Computed values

We ran DFT-r2SCAN on Ga1 Os1 Th2 (space group No. 225) and found that its magnetic moment is 0.00 μB/atom.
Measurements on MnFe2O4 (spinel, Fd-3m) find a saturation moment per atom of 0.714 μB (0 K). When inverse spinel MnFe2O4 (space group No. 91) is calculated with r²SCAN+U, the magnetic moment is 0.71 μB/atom.